First-principles data

We ran vdW-DF2 on an Al substitutional on Cd (site 3 of 4) in Cd₄ZnSeTe₄ (space group Cm, monoclinic) (with 25% aluminum) and found that its theoretical maximum gap around the Fermi energy is 0.450 eV and its theoretical energy of the lowest unoccupied state relative to the highest occupied state is 0.000 eV.
When a Si substitutional on Ga in Li₂InGaSe₄ (space group I4̄, tetragonal) (substitution level 1/5) is calculated with BEEF-vdW, the theoretical maximum gap around the Fermi energy is 1.925 eV and the theoretical energy of the lowest unoccupied state relative to the highest occupied state is 0.000 eV.
When Mg₂SnSiN₄ (space group P222₁, orthorhombic) is calculated with HSE06, the theoretical maximum gap around the Fermi energy is 3.299 eV and the theoretical energy of the lowest unoccupied state relative to the highest occupied state is 3.299 eV.
We ran HSE06+D3(BJ) on In₃GaSe₂S₂ (space group Pm, monoclinic) and found that its theoretical maximum gap around the Fermi energy is 1.401 eV and its theoretical energy of the lowest unoccupied state relative to the highest occupied state is 1.401 eV.